Simulation summary

HISS gives Cu2InGaS4 in I-4 a lowest zone-centre optic mode frequency (negative when imaginary) of 78.56 cm⁻¹.
WC gives AgInSn2 in P4/mmm a lowest zone-centre optic mode frequency (negative when imaginary) of 29.16 cm⁻¹.
PET-MAD-S 1.6 (machine-learned potential) predicts that La<sub>4</sub>Se<sub>5</sub>S in P-1 has a lowest zone-centre optic mode frequency (negative when imaginary) of 58.02 cm⁻¹.
PET-OMat-S (machine-learned potential) gives intermetallic Mg<sub>2</sub>Sc<sub>3</sub>Ag in P4/mmm a lowest zone-centre optic mode frequency (negative when imaginary) of 86.37 cm⁻¹.
PET-OMat-S (machine-learned potential) predicts that CdAl<sub>4</sub>Sb<sub>4</sub>S in R3m has a lowest zone-centre optic mode frequency (negative when imaginary) of 33.16 cm⁻¹.
LDA gives α-GeTe in R3m a lowest zone-centre optic mode frequency (negative when imaginary) of 85.00 cm⁻¹.
r2SCAN+rVV10 gives cesium oxide (Cs<sub>2</sub>O) in P-3m1 a lowest zone-centre optic mode frequency (negative when imaginary) of 53.32 cm⁻¹, an average κ<sub>L</sub> at 300 K of 1.066 W/(m K), an in-plane (⊥ c) lattice thermal conductivity at 300 K of 1.407 W/(m K), a κ<sub>ph</sub> ∥ c at 300 K of 0.386 W/(m K) and a mean phonon thermal conductivity κ<sub>ph</sub> at 300 K, excluding phonon-isotope scattering of 1.066 W/(m K).
HSE06+D3(BJ) predicts that Sn<sub>2</sub>TiS<sub>3</sub>Se<sub>3</sub> in P3m1 has a lowest zone-centre optic mode frequency (negative when imaginary) of 25.54 cm⁻¹.
HSE06 predicts that niobium tungsten oxide (Nb<sub>3</sub>WO<sub>8</sub>) in Pm-3m (uniaxially strained by +0.8% along [111]) has a lowest zone-centre optic mode frequency (negative when imaginary) of -438.9 cm⁻¹.
SevenNet-l3i5 (machine-learned potential) predicts that NbVW in I4mm (on the lattice of VCrW) has a lowest zone-centre optic mode frequency (negative when imaginary) of 177.5 cm⁻¹.
HSE12 predicts that intermetallic Ni<sub>2</sub>Au in I4/mmm (remark: doubtful: it relaxed to a cell whose proportions differ from the given one's by over 8%) has a lowest zone-centre optic mode frequency (negative when imaginary) of 151.3 cm⁻¹.
PBEsol gives intermetallic Fe<sub>3</sub>Ni in P6<sub>3</sub>/mmc (remark: not the ground state; doubtful: the run may have ended in a false, metastable or unconverged electronic or spin state) a lowest zone-centre optic mode frequency (negative when imaginary) of -506.3 cm⁻¹.